DFT results

crystal & symmetry & method & E_form [eV atom⁻¹] \\
\hline
Ni₃Zn₃Si & R3̄m, rhombohedral & rev-vdW-DF2 & -0.2 \\